Computed values

Crystal, Case, Functional, Remark, "Formation energy (against CH4(g), H2O(g) and H2(g)) [eV]", Change in adsorption energy from the clean surface (positive if weaker) [eV]
CH2OH adsorbed on Ru(0001) precovered with 3.9 O per nm², 1.02 nm² cell, RPBE//rev-vdW-DF2, the same calculation in rev-vdW-DF2 missed its lab check on clean surfaces, 1.94, 0.23